Calculated properties

Task: estimate the DFT-PBEsol result for LaPtBN (space group P4/nmm).
Answer: ΔH_f -1.2 eV per atom

Q: What does DFT (LDA) give for a 2D slab of ZrBrCl (space group R3m, no. 160) (3 layers thick) (remark: doubtful)?
A: The electron affinity χ is 4.0 eV.